Simulation summary

Q: What does DD-PBE0 on HSE06 geometries give for Cu on Hf's site in HfSiO4 [I41/amd] (charge -1, spin 1, about C2v symmetry, nucleus: Cu with 6 O at 1.99 to 2.18 Å, part of the defect and with the most spin) (remark: not checked against measurements)?
A: The ⁶³Cu NQCC (eQV_zz/h) is -5.03 MHz.